DFT results

Calculations on a surface Si atom (bonded to 3 Si, and to Si of the adsorbate; 0.4 Å below the adsorbate-free surface's top heavy atom; one of 2 alike) beside intact adsorbed SiCl2 on bare Si(100) in the p(2×2) buckled-dimer reconstruction (surface coverage 0.85 nm⁻²) with HSE06 ΔSCF on r²SCAN+rVV10 geometries (remark: its lab check passed, but had no case like this; at best metastable, as a reacted form is lower) yield a binding energy Eb of the silicon 2p3/2 level with respect to the vacuum level of the surface without adsorbates (calibrated to one measured line) of 104.08 eV and a Si 2p3/2 chemical shift referenced to the substrate's own Si 2p3/2 line of -0.21 eV.